Calculated properties

Compound	System	Method	Remark	Stable charge state across the band gap of bixbyite In₂O₃ [e]
V_O–F complex near the a-Al₂O₃/bixbyite In₂O₃(001) interface	at a depth of 7.3 Å from interface 1 in bixbyite In₂O₃	HISS	one site in one model; shallow levels aren't counted	1